Computed values

Task: estimate the r2SCAN on r2SCAN+rVV10 geometries result for a surface Ru atom (bonded to 6 Al and 4 Ru, and to Cl and Nb of the adsorbate; 0.2 Å above the adsorbate-free surface's top heavy atom) beside reacted NbCl5 (split into Cl3Nb (on Al and Ru) and 2 × Cl (on Al and Ru)) on clean (110) surface of RuAl (adsorbed at an areal density of 1.00/nm²) (remark: other products may be lower).
Answer: atoms-in-molecules (AIM) charge on Ru in the ground state -1.54 e and Bader charge of Ru with the core hole (hole charge included) -1.41 e

Task: estimate the r2SCAN on r2SCAN+rVV10 geometries result for a surface Ru atom (bonded to H and 9 Ru; level with the adsorbate-free surface's top heavy atom; one of 4 alike) beside the adsorbed product of the step Ru(dmbd)(CO)3 → C9H9O3Ru* + H* (Ru(dmbd)(CO)3 dissociates at a C-H bond of one of the diene's methyls; dmbd = 2,3-dimethylbutadiene) on bare (0001)-oriented ruthenium surface (adsorbed at an areal density of 0.99/nm²) (remark: the product may have lower forms).
Answer: atoms-in-molecules (AIM) charge on Ru in the ground state 0.04 e, Bader charge of Ru with the core hole (hole charge included) -0.25 e and max–min spread in initial-state Ru 3d5/2 chemical shifts among like atoms 0.07 eV

Task: estimate the r2SCAN result for the point defect Ru_C in tantalum(IV) carbide (space group Fm-3m, no. 225).
Answer: partial charge on ruthenium from Bader analysis -1.39 e, magnetic moment on the Ru atom 0.0 Bohr magnetons, relaxation volume ΔV_rel 13.2 Å3 and d_min(Ru-Ta) 2.42 Å

Q: What does r2SCAN give for the point defect Ru_Ta in tantalum heminitride (space group P-31m, no. 162)?
A: The partial charge on ruthenium from Bader analysis is -0.26 e, the magnetic moment on the Ru atom is 0.0 Bohr magnetons, the relaxation volume ΔV_rel is -2.3 Å3 and the d_min(Ru-N) is 2.07 Å.